Computed values

| Compound | System | Method | Remark | Shortest bond length Mo-Mo [Å] | Longest bond length Mo-Mo [Å] | Bond length Mo-Cl (to the adsorbate) [Å] |
|---|---|---|---|---|---|---|
| bare Mo(110) | surface Mo atom (bonded to 10 Mo, and to Cl of the adsorbate; level with the adsorbate-free surface's top heavy atom; one of 7 alike) beside the adsorbed product of the step TiCl3* → TiCl2* + Cl* (earlier: TiCl4 dissociates at its bond to Cl), coverage 0.89 per nm² | r2SCAN+rVV10 | the product may have lower forms | 2.59 | 3.18 | 2.57 |